[r²SCAN on HSE06 geometries] monoclinic hafnium dioxide (No. 14), indium–zirconium defect pair (InHf–ZrHf), charge 0, spin 1/2, about C1 symmetry: total spin-up minus spin-down population of the Hf atoms = -0.03 electrons, total spin-up minus spin-down population of the In atoms = 0.00 electrons, total spin-up minus spin-down population of the O atoms = 1.03 electrons, total spin-up minus spin-down population of the Zr atoms = 0.00 electrons